Simulation summary

Co-atom interstitial in amorphous SiCN:H film material with hydrogen concentration of 39 at.%, charge q = +1, EF − E_VBM = Eg/2, mean of the per-cell minimum-energy sites by r²SCAN+rVV10 on r²SCAN geometries (remark: not checked against measurements; the glass is a bond-switching model; the glass settled further in some cells) -> E_sol (ref. bulk Co) 2.29 eV, E_sol (ref. free Co atom) -2.60 eV